Calculated properties

Within GW (G₀W₀@PBEsol), InSc2N3 (space group I4/mmm, #139) (-1.5% biaxial strain parallel to (001)) is found to have a calculated band gap E_g of 1.63 eV.
Within DFT-PBE, InGaPSb (space group Pmm2) (-0.8% biaxial strain in the (001) plane) is found to have a cell volume per atom of 27.9 Å³ per atom.